Computed values

Compound & System & Method & Remark & Result \\
\hline
6-layer stack of BN in Ab Ca Ab Ca Ab Bc stacking & stacking listed bottom to top, anions in uppercase & LDA & not checked against measurements & out-of-plane distance between the interfacial atomic planes of layers 1 and 2 from the bottom 3.225 Å; out-of-plane distance between the interfacial atomic planes of layers 2 and 3 from the bottom 3.228 Å; out-of-plane distance between the interfacial atomic planes of layers 3 and 4 from the bottom 3.228 Å; out-of-plane distance between the interfacial atomic planes of layers 4 and 5 from the bottom 3.229 Å; out-of-plane distance between the interfacial atomic planes of layers 5 and 6 from the bottom 3.229 Å \\
5-layer stack of H-MoTe2 in AbA CaC BcB CaC AbA stacking & stacking listed bottom to top, anions in uppercase & optB86b-vdW & not checked against measurements; sensitive to the choice of valence shells & out-of-plane distance between the interfacial atomic planes of layers 1 and 2 from the bottom 3.447 Å; out-of-plane distance between the interfacial atomic planes of layers 2 and 3 from the bottom 3.450 Å; out-of-plane distance between the interfacial atomic planes of layers 3 and 4 from the bottom 3.450 Å; out-of-plane distance between the interfacial atomic planes of layers 4 and 5 from the bottom 3.447 Å \\